Computed values

When monoclinic CsScH2P2O8 (P21/c) (+4.5% axial strain in the [100] direction) is calculated with AM05, the calculated electronic band gap is 4.80 eV.